When the (110) face of monoclinic Mo₆C₅ in C2/m (thickness t = 8.9 Å) is calculated with GGA-PBE, the density of states N(E) averaged over approximately EF ± 0.2 eV is 0.479 states/eV per atom. When the (110) face of cubic TiFe in Pm3̄m (thickness t = 12.4 Å) is calculated with r²SCAN, the density of states N(E) averaged over approximately EF ± 0.2 eV is 0.577 states/eV per atom. When orthorhombic W₂NbVO₈ in Cmm2 is calculated with GGA-PBE (remark: doubtful), the maximum spin magnetic moment on a single atom is 1.022 μB. We ran GGA-PBE on Sc3HfZr2FeTe2 in Pm (remark: doubtful) and found that its average nearest-neighbor distance around Zr (CN = 2) is 2.843 angstrom and its average nearest-neighbor distance around Hf (CN = 2) is 2.512 angstrom. When Sr2Ca2SnGe in Pmn21 is calculated with GGA-PBEsol, the harmonic mean of the directional hole effective masses is 0.356 m₀ and the SrCaSn–SrCaGe mixing energy (Pnma endmembers as reference) is 8.076 meV atom⁻¹. We ran HSE06@PBE on V_Se (q = 0) (site 2 of 2) in trigonal Cd₂ZnS₂Se in P3m1 (36-atom simulation cell) (remark: doubtful) and found that its calculated largest energy gap near the Fermi level is 1.904 eV. When Ag_Zn (site 3 of 3) in monoclinic ordered Mg₀.₄Zn₀.₆Te in Cm (substituted fraction x = 1/9) is calculated with GGA-PBEsol, the calculated largest energy gap near the Fermi level is 1.101 eV and the calculated E_LUMO − E_HOMO is 0.000 eV. We ran PBEsol+D3(BJ) on the (112̄0) face of wurtzite aluminum monophosphide in P6₃mc (thickness t = 15.5 Å) (remark: doubtful: it includes the strain energy of another functional's geometry) and found that its γ_surf is 1.16 J/m^2.